DFT results

compound  space group  system  functional  remark  lowest optical-branch frequency at the BZ center (negative for an imaginary mode) [cm⁻¹]
Ni5Cu2  Immm  -  EAM (force field)  -  81.69
K₂InAsI₆  R3  -  PET-OMAD-S (machine-learned potential)  -  20.64
Ta7Pd6  R-3m  -  EAM (force field)  -  28.24
BST50  Pmm2  -  PBEsol  -  22.94
Hf₃Sc₃Ru₄Ir₂  P4/mmm  -  PBEsol  -  82.85
Ni₂FeTaO₆  R3  -  PET-OMat-S (machine-learned potential)  -  146.1
V₃C  Pnma  -  PET-OMAD-S (machine-learned potential)  doubtful: it relaxed to a cell whose proportions differ from the given one's by over 8%  155.1
LaBiGeN2O2  P3m1  -  MACE-MPA-0 (machine-learned potential)  -  54.85
Y₄AgZn  P4/mmm  -  MACE-MPA-0 (machine-learned potential)  -  55.94
Hf₃NbMn₄  Pmmm  -  MACE-MPA-0 (machine-learned potential)  -  74.44
Y₄Au₃Sb  I4/mmm  -  PET-MAD-S 1.6 (machine-learned potential)  -  28.19
Ni₂AuAgPb₄  P2/m  -  HSE06  -  36.44
Hg₄CdSe₄Te  Imm2  -  Stillinger-Weber (force field)  -  35.08
BeCd3Te3S  R3m  -  PBEsol  -  38.08
PdNiCuSn  Pmmm  +2.4% shear strain between [001] and [010]  MACE-MPA-0 (machine-learned potential)  -  99.52
Sr₄ZnCdPb₄O₂S₁₂  P4̄  -  PBEsol  -  37.99
Eu₂CuAu₃Si₄  C222  -  PET-OMat-S (machine-learned potential)  -  55.39
VAu₅Ag₂  I4/mmm  -  PBEsol  -  65.26
As₂S₂Se  Immm  -  PET-OMat-S (machine-learned potential)  -  -148.1
lead(II) telluride  P6₃mc  fixed HgTe cell  MACE-MPA-0 (machine-learned potential)  -  -37.83
Mg₃SnSeTe₃  R3m  -  MACE-MPA-0 (machine-learned potential)  -  43.28
ScTe2  Immm  -  SevenNet-l3i5 (machine-learned potential)  -  47.73
Sc₅Hf₃As₈  R3̄m  -  SevenNet-l3i5 (machine-learned potential)  -  -39.57
Pd₂NiSi₂  P3m1  -  PET-OMat-S (machine-learned potential)  -  54.15